Formula, Space group, Case, Theory, Remark, Result
Sr3Ga3Ge2TaO14, P321, "lead replacing gallium, 1/6 substitution", rMS-RPBEl, -, calculated gap between filled and empty levels 0.264 eV
magnesium tetraboride, Pnma, "yttrium replacing magnesium, 1/8 substitution", optB86b-vdW, -, calculated gap between filled and empty levels 0.000 eV
Ba2Ag2AsSb, P-6m2, "neutral Ba vacancy, 24-atom cell", DFT (r2SCAN), -, calculated gap between filled and empty levels 0.000 eV
Cd7Se3Te4, R3m, "bismuth replacing tellurium (site 2 of 4), 1/12 substitution", DFT-PBEsol, "doubtful: the moment doesn't fit the electron count, so bands are partly filled on this k-mesh", calculated gap between filled and empty levels 0.000 eV
LiH2OCl, Pmma, "phosphorus replacing oxygen, 1/8 substitution", hybrid DFT (HSE06), -, calculated gap between filled and empty levels 2.739 eV; net spin moment of the cell 1 μB; largest spin moment on one atom 0.403 μB
Ta2Nb5MoAsP7, Cm, pair arrangement: intermediate, DFT-PBEsol, -, calculated gap between filled and empty levels 0.000 eV
Cs2AuH5, I4mm, "rubidium replacing cesium, 1/8 substitution", hybrid DFT (HSE06), -, calculated gap between filled and empty levels 2.284 eV
Ba5SnS6, C2/m, "neutral barium self-interstitial, 36-atom supercell", DFT-PBEsol, -, calculated gap between filled and empty levels 0.568 eV
Na2FeSe2, Ibam, -, DFT (LDA), not the ground state, calculated gap between filled and empty levels 0.087 eV
BaSr2GaO4F, I4/mcm, "phosphorus replacing oxygen, 1/16 substitution", ωB97X, -, calculated gap between filled and empty levels 7.149 eV; net spin moment of the cell 1 μB; largest spin moment on one atom 0.332 μB
KNaAl2Si2, P4mm, -, DFT-PBEsol, -, calculated gap between filled and empty levels 0.000 eV
Al6C3N2, R-3m, "molybdenum replacing aluminum (next to 3 C), 1/18 substitution", PBE0, -, calculated gap between filled and empty levels 0.000 eV; largest spin moment on one atom 1.331 μB
Hf2Sn2S5Se3, P3m1, "chlorine replacing sulfur (site 4 of 5), 1/15 substitution", HSE06+D3(BJ), -, calculated gap between filled and empty levels 0.000 eV
Na2MnGeO4, Pc, "neutral missing sodium atom (site 1 of 2), 32-atom supercell", DD-RSH-CAM, -, calculated gap between filled and empty levels 2.700 eV; net spin moment of the cell 19 μB; largest spin moment on one atom 4.343 μB
Pb7S5SeTe, Imm2, "neutral missing sulfur atom (site 2 of 5), 28-atom supercell", r²SCAN+SOC, -, calculated gap between filled and empty levels 0.000 eV
FeSi-type ruthenium monosilicide, P213, "palladium replacing silicon, doped with 12.5% palladium", hybrid DFT (HSE06), -, calculated gap between filled and empty levels 0.059 eV